Computed values

ordered Cd0.25Hg0.25Zn0.5Te [Cm, No. 8], uniaxial [010] strain of +2% by HSE06@PBE => computed direct gap Eg,dir 1.002 eV